{"formula": "CoIn3", "sg": "P63/mmc", "xc": "SevenNet-0 (machine-learned potential)", "elastic constant C11 [GPa]": 38.44, "elastic constant C12 [GPa]": 46.28, "elastic constant C13 [GPa]": 50.60, "elastic constant C33 [GPa]": 122.2, "elastic constant C44 [GPa]": 13.33}
{"formula": "LaN (lanthanum nitride)", "sg": "Fm-3m", "case": "on the lattice of TmN", "xc": "SevenNet-l3i5 (machine-learned potential)", "elastic constant C11 [GPa]": 460.6, "elastic constant C12 [GPa]": 104.5, "elastic constant C44 [GPa]": -10.45}